RPBE on rescaled r²SCAN geometries gives cleavage through a sheet of Ti on Cu sites in the (100) plane of Cu in Fm-3m (3.92 Ti per nm² or 1 per 4 primitive cells of the plane, neutral cell, cut between atomic planes 1.79 Å apart) (remark: the same calculation in r2SCAN missed its lab check) a segregation energy per Ti atom from the bulk to the relaxed fracture surface (negative for an embrittler) of 0.37 eV and a relaxed (W_sep − W_sep,pure)/W_sep,pure of 8.7 %.